| Formula | Space group | Case | Method | Remark | Result | measured |
|---|---|---|---|---|---|---|
| S₃Se₅Sn₄ | No. 8 | Cm chemical order, 50% hetero-pairs | r²SCAN+D3(BJ) | doubtful: it includes the strain energy of another functional's geometry | heat of formation -0.50 eV per atom | - |
| MnTe (manganese(II) telluride) | No. 166 | - | WC+U | - | magnetization M 0.00 μB per atom | - |
| Mn2NiZnAl4 | Pmmm | - | PBE | - | DOS within ~0.2 eV of E_F 0.423 states/eV per atom; spin polarization near E_F -3.20 %; largest atomic spin magnetic moment 2.429 μ_B | - |
| zinc-blende cuprous chloride | - | R3m starting geometry | GFN1-xTB (tight binding) | - | transverse acoustic velocity v_T in polycrystalline form 1.789 km s⁻¹; Debye characteristic temperature from elastic data 219.0 K | transverse speed of sound = 1.456 km/s (zincblende, Hill average from single-crystal stiffnesses, ultrasonic pulse), Debye temperature = 240 K (sphalerite, 300 K) |
| V10Pb3Si3 | P-62m | - | WC | - | DOS within ~0.4 eV of E_F 0.880 states/eV per atom | - |
| Pb₃Se₂Te | No. 12 | Immm ordering | r2SCAN | - | calculated energy gap 0.67 eV | - |
| InGaS2 | R3m | +1% biaxial strain in the (0001) plane | PBE+D3(BJ) | - | mean atomic volume 23.9 A^3/atom | - |
| AgAlCdSc | No. 216 | - | PET-OMat-S (machine-learned potential) | - | B_0 73 GPa | - |
| Ge₄SSe₃ | No. 8 | - | rev-vdW-DF2 | doubtful: the k-points may have missed a band edge, or a crossing of bands | direction-averaged hole mass m_h (harmonic mean) 2.700 m_e | - |
| Nb₂NiRuSi₂ | No. 166 | - | MACE-MPA-0 (machine-learned potential) | - | polycrystalline shear modulus in the Voigt-Reuss-Hill approximation 41.06 GPa; modulus of elasticity (Hill average) 111.5 GPa; elastic constant C11 169.9 GPa; elastic constant C12 103.8 GPa; elastic constant C13 108.3 GPa; elastic constant C33 204.1 GPa | - |
| NbW2MoSe8 | Pmm2 | - | GFN1-xTB (tight binding) | - | mean atomic volume 18.7 A^3/atom | - |
| C₂TaZr | No. 123 | [001]–[110] shear strain: +4.5% | PBEsol | without LO-TO splitting | top zone-centre optical mode 640 1/cm | - |